Computed values

Within HSE06@PBE, rhombohedral YInAlGaO₆ (R3, no. 146) (biaxially strained by +0.5% in the (0001) plane) is found to have a calculated band-gap energy of 4.39 eV.